Formula  Space group  Theory  Result
Hg4As5P3  P1  DFT-r2SCAN  E_f 0.04 eV per atom
BaSrScAsO6  No. 216  DFT-r2SCAN  lowest Γ-point phonon frequency excluding acoustic modes (imaginary reported as negative) 125.8 cm^-1; relative permittivity ε_r (electronic contribution, averaged over directions) 4.237; zero-frequency electronic refractive index (directional average) 2.058; optical anisotropy Δn (n_e − n_o) 0.000